DFT results

CuGePS (R3m)
functional: DFT (r2SCAN)
first moment of the normalized phonon density of states: 230 cm⁻¹
first-moment Debye temperature: 441 K
widest gap in the phonon density of states: 28 cm⁻¹
zero-point energy: 42.8 meV per atom
heat capacity per unit mass at constant volume and 298 K: 0.444 J/(g K)

InGaF6 (R-3)
functional: DFT (r2SCAN)
√⟨u²⟩ per Cartesian component for In at 0 K: 0.035 Å
√⟨u²⟩ per Cartesian component for Ga at 0 K: 0.038 Å
√⟨u²⟩ per Cartesian component for F at 0 K: 0.063 Å

CsC4O3SF9 (P21)
functional: r2SCAN+rVV10 and r2SCAN
elastic stiffness constant C46: -0.9 GPa

CaPb3 (Pm-3m), electrons in the conduction band
functional: HSE06 + SOC
S (600 K, doping 1e+18 cm⁻³): -28 μV/K
S (600 K, doping 1e+19 cm⁻³): -28 μV/K
S (600 K, doping 1e+20 cm⁻³): -31 μV/K
S (600 K, doping 1e+21 cm⁻³): -46 μV/K

NdCuAl3 (I4mm)
functional: DFT (r2SCAN)
Drude plasma energy: 4.6 eV
⟨v_F²⟩^(1/2): 0.80 ×10⁶ m/s
logarithmic moment ωln of the Eliashberg function: 19 meV
coupling-weighted RMS phonon energy: 24 meV
product λ⟨ω²⟩ of electron-phonon coupling strength and mean-square phonon energy: 120 meV²
energy below which phonons contribute 50% of the EPC constant λ: 16 meV

Hf2Se3S (P-3m1), at 300 K
functional: r2SCAN+rVV10
frequency at 50% cumulative lattice thermal conductivity: 31 cm⁻¹
frequency at 90% cumulative lattice thermal conductivity: 91 cm⁻¹

lutetium calcium oxyborate (Cm)
functional: DFT (r2SCAN)
electronic contribution to the dielectric constant: 3.04
ionic permittivity: 7.22
real part of the refractive index: 1.74
birefringence magnitude: 0.037
reflectance R (hν < Eg): 0.073
electronic part of the polarisability (αel): 21.2 Å³ per formula unit

Ca4Ni3C5 (C2/m)
functional: HSE06 + SOC
intrinsic carrier concentration at room temperature: 5.1e+20 cm⁻³
intrinsic carrier concentration at 600 K: 5.6e+20 cm⁻³
intrinsic carrier concentration at 900 K: 6.2e+20 cm⁻³